First-principles data

α-cristobalite SiO2(101) with 4.9 single silanols per nm², reaction O-SiH(NMe2)2* + NH2 → O-Si(NMe2)2* + NH3 (hydrogen abstraction by a radical; following O-H* + SiH(NMe2)3 → O-SiH(NMe2)2* + HNMe2; the grafted Si is bonded to one O of the surface), 1.63 nm² cell by r²SCAN+rVV10 (remark: charges from the smooth valence density) => net Bader charge of the reacting Si at the TS 2.94 e, net Bader charge of the reacting H at the TS -0.45 e, net Bader charge of the reacting N at the TS -1.03 e